DFT results

1. hydroxylated (-111) surface of monoclinic HfO2 with 2.3 terminal OH/nm² and 2.3 bridging OH/nm², band of the torsion of OH bonded to Hf (mixed with the Hf-O stretch of OH bonded to Hf; motion of the slab's own bonds; 2 modes per cell) at the reacting site before the step O-H* + MoF6 → O-MoF5* + HF, 1.3 nm² supercell: r2SCAN+rVV10 (remark: such values missed their lab check in r2SCAN+rVV10; other bonds also changed, which the equation doesn't show; less sure, as it couples to atoms that were held) position of the band's lowest-lying mode in the harmonic approximation 534 cm-1, max. harmonic freq. in the band 540 cm-1
2. gas-phase proton-transfer reaction GeH3NH2 + NH3 → GeH2(NH2)2 + H2: transition-state theory with Eckart tunneling on r2SCAN-D4//ωB97X-D3(BJ) (remark: the same calculation in ωB97M-V missed its lab check on rates) decadic logarithm of the reaction rate constant in cm³ per molecule per second at 100 °C in the high-pressure limit -36.4, decadic logarithm of the reaction rate constant in cm³ per molecule per second at 200 °C in the high-pressure limit -31.7, decadic logarithm of the reaction rate constant in cm³ per molecule per second at 300 °C in the high-pressure limit -28.5, decadic logarithm of the reaction rate constant in cm³ per molecule per second at 400 °C in the high-pressure limit -26.2
3. NH3* dissociation to NH2* and H* on Ru(0001) with 1.9 preadsorbed methylcyclopentadienyl groups per nm², 1.59 nm² surface supercell: rev-vdW-DF2 (remark: this method missed its lab check on clean surfaces' barriers) energy barrier for the surface reaction from the adsorbed initial state 1.05 eV, reverse activation energy relative to the separately adsorbed products 1.43 eV
4. GaN(0001), with three Cl for every four top Ga atoms, one impact of a neutral 50 eV Ar atom, incident along the normal, on a line that passes 1.65 Å from Cl 1.8 Å above the top and 1.91 Å from Cl 1.8 Å above the top, slab at 0 K, at the moment of the greatest force on the projectile: RPBE on r2SCAN geometries (remark: not checked against measurements; one trajectory, not a mean) potential energy referenced to the undisturbed surface and a distant projectile 26.21 eV
5. the reaction HCOOH* → HCO* + OH* on Mo(110) precovered with 2.7 N(CH3)2 per nm², 1.12 nm² cell: rev-vdW-DF2 (remark: this method missed its lab check on clean surfaces' barriers) energy barrier for the surface reaction from the adsorbed initial state 0.17 eV, reverse activation energy relative to the separately adsorbed products 1.77 eV, change in transition-state energy from the clean surface, with both energies relative to the gas 0.04 eV
6. diamond (C), (Al_C + Al_C) complex, charge +1, spin 1/2, about Cs symmetry, nucleus: Al with 9 C at 1.78 to 2.13 Å and 1 Al at 2.19 Å, part of the defect, 3.56 Å from the atom with the most spin: DD-PBE0 on HSE06 geometries quadrupole coupling constant CQ(²⁷Al) 9.50 MHz, spin density integrated over the atom's Voronoi cell 0.004 electrons
7. gas-phase oxidative-addition pathway from RhCl3 + SiHCl3 to RhH(SiCl3)Cl3: ωB97X-D3(BJ) (remark: a species has a lower, rearranged form; the bond is only partly broken in the product) Hirshfeld atomic charge q(Rh) in the product 0.38 e
8. single C atom adsorbed on Rh(100): PBEsol (remark: the same calculation in r2SCAN+rVV10 missed its lab check on barriers) lowest-barrier direction's hop activation energy 1.605 eV
9. pristine (0001) facet of alpha-Al2O3, band of the rock of CH3 bonded to N (the 2nd highest in wavenumber of 4 such; one mode per cell) at the reacting site after the step SiMe2(NMe2)2 → SiMe2(NMe2)* + NMe2*, 1.4 nm² supercell: rev-vdW-DF2 (remark: not checked against measurements; other bonds also changed, which the equation doesn't show; the product may have lower forms) IIR per cell (E ⊥ surface) 1.6 km/mol
10. the reaction Al(acac)I2* → AlI2* + acac* on Al/Cu-terminated θ-CuAl2(101), acac: acetylacetonate: RPBE//rev-vdW-DF2 (remark: the path may rise further; only an estimate, as no saddle converged; the reactant is unbound in this method, so this means little; the top lies below the separated reactants or products) energy barrier for the surface reaction from the adsorbed initial state -0.28 eV
11. one additional S atom incorporated in an amorphous Ru50Ta50 matrix, in one cell, at the most stable site, with nearby atoms Ta 2.38, Ru 2.39, Ta 2.40, Ta 2.54, Ta 2.57, Ru 2.58, Ta 2.74, Ta 2.85 Å away, without zero-point energy: r²SCAN (remark: not checked against measurements; a learned potential made the glass) incorporation energy per atom at the most stable site (triplet S2 gas reference) -2.07 eV
12. amorphous Ga-Zn oxide (Ga:Zn = 2:1), Zn atom (neighbours O at 1.96, 2.00 and 2.14 Å; H at 1.63 Å; nearest metal Ga at 2.86 Å; 1.63 Å from the defect) at an O vacancy holding one H (charge +1; as H on metal; the missing O was bonded to 2 Ga and 2 Zn; nearest metals Zn at 1.9 Å, Ga at 1.9 Å, Zn at 2.4 Å, Ga at 2.4 Å and Zn at 3.4 Å): HSE06 ΔSCF on r2SCAN geometries (remark: not checked against measurements; a learned potential made the glass; without the cell's charged background, about 0.2 eV higher per unit of positive charge) Zn 2p XPS binding energy shift vs. the mean over Zn atoms in the defect-free film 0.53 eV